Calculations on Ga on P's site in zinc-blende GaP (F-43m) (charge 0, spin 1, about C3v symmetry, nucleus: P with 4 Ga at 2.36 to 2.37 Å, 3.86 Å from the atom with the most spin, mean of 6 alike) with r²SCAN on HSE06 geometries (remark: the ground state is unsure; the isotropic part lacks core polarization) yield a ³¹P isotropic hyperfine interaction a_iso of 40.9 MHz and a ³¹P dipolar HFC A_dip (A∥ = A_iso + 2A_dip) of 11.8 MHz.